Computed values

Compound & Symmetry & System & Method & Result & experiment \\
\hline
AlSb & - & vanadium atom occupying an aluminum lattice site, 1 in 16 & HSE06 & theoretical max. energy gap near E$_F$ 1.386 eV; theoretical HOMO-LUMO energy gap ΔE$_{HL}$ 1.386 eV; total spin moment per cell 2 Bohr magnetons; maximum local spin moment 2.250 Bohr magnetons & undoped AlSb (F-43m): band gap 1.63 eV (300 K) \\
tetragonal CoIrPd$_6$Zn$_8$ & I4/mmm, tetragonal & - & PBEsol & mean atomic volume 13.4 Å³ per atom & - \\
orthorhombic Pd$_6$NiAl$_2$ & Fmmm, orthorhombic & - & PET-OMat-S (machine-learned potential) & frequency of the lowest Γ-point optical mode (negative values denote imaginary frequencies) 94.00 cm-1 & - \\
Hf4Ru & P-1 & - & PBEsol & electronic density of states near the Fermi level (within about 0.4 eV) 1.004 states/eV per atom & - \\